Simulation summary

Calculations on a freestanding (1̄11)-oriented monoclinic ZrO₂ (P21/c) thin film with a thickness of 6 cation layers (both faces carrying 2 H₂O each, Y-doped (2 Y for Zr, 1 V_O) per 44 Å² cell, dopants just beneath the outermost cation layer) with PBEsol on r2SCAN+rVV10 geometries (remark: the same calculation in r2SCAN+rVV10 missed its lab check) yield an energy of segregation from the film centre (negative if exothermic) of -0.213 eV per Y.